Simulation summary

Formula	Symmetry	System	Method	Surface energy γ [J/m2]
NbAu4	R-3m	(10-11) surface, 10.0 Å film	PBEsol	1.31